Simulation summary

With rVV10, we obtain for a free-standing 2D crystal of trigonal La2PbI2 (space group P-3m1, No. 164) (1L nanosheet) (remark: doubtful: the gap is so narrow that the bands may be inverted) an average electron effective mass of 0.24 m0.
With r2SCAN+D3(BJ), we obtain for a free-standing 2D crystal of monoclinic Mo2SSeTe2 (space group Cm, No. 8) (4-layer slab) an average electron effective mass of 0.67 m0.
With DFT-r2SCAN, we obtain for monoclinic InGaB4As6 (space group Cm, No. 8) (remark: doubtful) an average electron effective mass of 0.28 m0.
With TM, we obtain for orthorhombic Sr2MgBi2 (space group Cmc21, No. 36) an average electron effective mass of 0.07 m0.
With PBEsol+D3(BJ), we obtain for orthorhombic LiMgInO3 (space group Imm2, No. 44) an average electron effective mass of 0.30 m0.
With DFT-r2SCAN, we obtain for Mg2Ge2SbAs3 (space group C2) an average electron effective mass of 0.10 m0.
Calculations on orthorhombic BaCrO4 (space group Cmcm, No. 63) with DFT-r2SCAN yield an average electron effective mass of 1.61 m0.
With r2SCAN+D4, we obtain for SrCuO6I (space group P312) an average electron effective mass of 2.35 m0.
With DFT-HSE06, we obtain for CdZn2HgSTe3 (space group Amm2) an average electron effective mass of 0.12 m0.
With TASK, we obtain for trigonal AlGaSi2O6 (space group P31m, No. 157) an average electron effective mass of 1.15 m0.
Calculations on monoclinic CsAuTeSe2 (space group C2/c, No. 15) with OFR2 yield an average electron effective mass of 0.46 m0.
Calculations on antifluorite Be2C with r2SCAN+D3(BJ) yield an average electron effective mass of 0.29 m0.
Calculations on hexagonal SrHOBr (space group P63mc, No. 186) with WC yield an average electron effective mass of 0.35 m0.
Calculations on orthorhombic RbBa2TaO5 (space group Immm, No. 71) with DFT-PBEsol (remark: doubtful) yield an average electron effective mass of 1.61 m0.
Calculations on a free-standing 2D crystal of rhombohedral ZrSHCl (space group R3m, No. 160) (2-layer slab) with mBEEF yield an average electron effective mass of 3.82 m0.
With rVV10, we obtain for a free-standing 2D crystal of monoclinic InGaSe3 (space group P21/m, No. 11) (2-layer slab) an average electron effective mass of 0.27 m0.
Calculations on monoclinic CsTl3K4S4 (space group Pm, No. 6) with DFT-PBEsol yield an average electron effective mass of 0.67 m0.
With DFT (LDA), we obtain for Ga2Te5 (space group Cmc21) (remark: doubtful) an average electron effective mass of 0.32 m0.
Calculations on AgVF6 (space group C2/m) with DFT-PBEsol (remark: doubtful) yield an average electron effective mass of 2.97 m0.
Calculations on YScAlInN4 (space group P2/m) with r2SCAN+rVV10 (remark: doubtful) yield an average electron effective mass of 0.50 m0.
Calculations on Rb3TcO4 (space group I-42m) with SG4 yield an average electron effective mass of 1.54 m0.
Calculations on rhombohedral Pb4SnSeTe4 (space group R-3m, No. 166) with SOGGA (remark: doubtful) yield an average electron effective mass of 0.12 m0.
With DFT-HSE06, we obtain for rhombohedral Sr7CaNi2S12 (space group R32, No. 155) an average electron effective mass of 0.64 m0.
With DFT (LDA), we obtain for rhombohedral SnSi3S6 (space group R3, No. 146) an average electron effective mass of 0.69 m0.
With DFT-PBEsol, we obtain for Mg4Mo3WN8 (space group Imm2) an average electron effective mass of 0.59 m0.
With DFT-HSE06, we obtain for tetragonal BeZnCuGaSe4 (space group I-4, No. 82) an average electron effective mass of 0.16 m0.
Calculations on monoclinic SrMg5Se6 (space group C2/m, No. 12) with DFT-HSE06 yield an average electron effective mass of 0.37 m0.
With DFT-r2SCAN, we obtain for trigonal CsInBiH (space group P3m1, No. 156) (remark: doubtful: the gap is so narrow that the bands may be inverted) an average electron effective mass of 0.03 m0.
Calculations on cubic ZrRuIrAl (space group F-43m, No. 216) with HSEsol yield an average electron effective mass of 0.26 m0.
Calculations on monoclinic Ga2Al2AsSb3 (space group Cm, No. 8) with DFT-PBEsol yield an average electron effective mass of 0.05 m0.
Calculations on rhombohedral MgCdSeTe (space group R3m, No. 160) with r2SCAN+D3(BJ)-ATM yield an average electron effective mass of 0.16 m0.
Calculations on Ga2Al2TeSe5 (space group P1) with DFT-r2SCAN yield an average electron effective mass of 0.30 m0.